Task: estimate the r2SCAN on HSE06 geometries result for a carbon interstitial defect in zinc blende Si0.5Ge0.5 (an ordered alloy, charge +1, spin 1/2, about C2v symmetry, nucleus: Si with 4 Ge at 2.33 to 2.41 Å, 3.49 Å from the atom with the most spin, mean of 2 alike) (remark: sensitive to the k-mesh; rough, as it's sensitive to the k-mesh; the isotropic part lacks core polarization).
Answer: Si-29 contact hyperfine constant -37.1 MHz and ²⁹Si anisotropic hyperfine parameter b (with A∥ = a + 2b) -4.35 MHz